Compound  Space group  System  Method  Remark  Formation enthalpy [eV/atom]  lab value
Sc6BiSb3Te2  C2  -  DFT-PBEsol  doubtful: it relaxed to a cell whose proportions differ from the given one's by over 8%  -1.0  -
Ag2InGaSe2Te2  C2, no. 5  -  r2SCAN+D3(BJ)-ATM  -  -0.4  -
K2PbSe2O8  R-3m, no. 166  -  DFT (LDA)  -  -1.3  -
Ga2TeS  R3m, no. 160  -  PET-MAD-S 1.6 (machine-learned potential)  doubtful: it relaxed to a cell whose proportions differ from the given one's by over 8%  -0.2  -
hexagonal CaH2  -  starting from the P63/mmc structure  PET-OMAD-S (machine-learned potential)  -  -0.6  CaH2 (Pnma): formation enthalpy -192.5 kJ/mol (298 K)
Ta2W3V4 intermetallic  P-3m1, no. 164  -  LAK  doubtful: it includes the strain energy of another functional's geometry  0.0  -
Fe3Ir4Ga intermetallic  P4/mmm, no. 123  -  optB88-vdW  doubtful: it includes the strain energy of another functional's geometry  -0.1  -
RbTlGeCl5Br  Imm2, no. 44  -  PET-MAD-S 1.6 (machine-learned potential)  -  -1.3  -
MgHgS2 (magnesium mercury sulfide)  R-3m, no. 166  -  DFT (LDA)  -  -0.8  -
Ba2Bi2O2TeS2  C2/m, no. 12  -  DFT-r2SCAN  -  -1.6  -
Mg2AuN (magnesium gold nitride)  R-3m, no. 166  -  WC  -  -0.7  -
CaFeOS  P21, no. 4  -  DFT-HSE06  -  -2.0  -
CaTiO3 (calcium titanium oxide)  R-3, no. 148  -  DFT-PBEsol  -  -3.2  CaTiO3 (Pnma): formation enthalpy -1660.6 kJ/mol (298 K)
SnPbGe2 (tin lead germanide)  P3m1, no. 156  -  PET-OMat-S (machine-learned potential)  -  0.2  -
InGa5Sb6 (indium gallium antimonide)  P3m1, no. 156  -  OFR2  doubtful: it includes the strain energy of another functional's geometry  -0.2  -
Ag3NbSe2Te2  Cmm2, no. 35  -  DFT-PBEsol  -  -0.3  -
CdSn2Se2Te  P3m1, no. 156  -  BEEF-vdW  -  -0.4  -
Cu10InSn  C2/m  -  vdW-DF3-opt2  -  0.0  -
AuCN  P6mm, no. 183  -  HSE06+D3(BJ)  doubtful: it includes the strain energy of another functional's geometry  0.5  -
Ti2NbAl9  Fmmm  -  r2SCAN+D3(BJ)  -  -0.5  -
In2Al2Te5S  Cm, no. 8  -  r2SCAN+D3(BJ)  -  -0.5  -
AgNaSn2I6 (silver sodium tin iodide)  R3, no. 146  -  DFT-HSE06  -  -0.7  -
SrFeF6  R-3  -  DFT-PBEsol  doubtful: it relaxed to a cell whose proportions differ from the given one's by over 8%  -2.7  -
Rb2SiF2Cl4  C2/m, no. 12  -  DFT-r2SCAN  -  -2.3  -